Computed values

crystal & space group & theory & remark & mixing enthalpy with respect to P$\bar{4}$3m Ag$_{4}$SO and P$\bar{4}$3m Cu$_{4}$SO [meV atom⁻¹] \\
\hline
Cu$_{2}$Ag$_{2}$SO & Cmm2 & PBE+U & doubtful: the cell and its end members may not have kept one structure & -11.06 \\